First-principles data

We ran r²SCAN on ErRhIn5 in P4/mmm and found that its reflectance at 589 nm is 61.99 %, its refractive index at 589 nm is 2.978, its extinction coefficient at 589 nm is 3.939, its refractive index at 193 nm is 1.143 and its extinction coefficient at 193 nm is 2.073.